First-principles data

Q: What does MACE-MPA-0 (machine-learned potential) give for the point defect Si_Ge⁰ (site 2 of 3) in ordered Ge₀.₃₇₅Si₀.₆₂₅ [No. 25] (supercell of 32 atoms, under germanium-rich conditions)?
A: The formation energy is -0.03 eV.